Within ωB97M-V//ωB97X-D3(BJ), removal of one neutral chlorine atom from RuCl2⁺ in vacuum to leave RuCl⁺ (remark: not checked against measurements) is found to have a fragmentation energy at 0 K of 2.34 eV.